Calculated properties

| formula | case | method | remark | result |
|---|---|---|---|---|
| F-covered monoclinic HfO2(-111), 18.3 F atoms/nm² | reaction Hf(acac)3* + F* + Sn(acac)2(g) → Hf(acac)4* + SnF(acac)(g) at a top Hf atom (originally bonded to 6 F; already out on the surface, 6.3 Å from its lattice site), in a rebuilt form of the surface, 1.31 nm² cell | RPBE//r2SCAN+rVV10 | not checked against measurements; a state may be metastable; crowded by its periodic images; the surface has many rebuilt forms, and lower ones may exist; the surface is metastable, as it has a lower form | ligand-uptake reaction energy 1.65 eV |
| single Au atom adsorbed at a close-packed step of Ta(110) | - | PBEsol | the same calculation in r2SCAN+rVV10 missed its lab check on barriers | terrace hopping barrier, upper terrace 0.428 eV; diffusion barrier for hopping along the lower step edge 0.437 eV; E_ES (hopping), descent saddle relative to terrace saddle 0.209 eV; step-descent barrier by exchange, from the upper step edge 0.916 eV; step-edge (Ehrlich–Schwoebel) barrier for interlayer exchange, descent saddle minus terrace saddle 0.686 eV |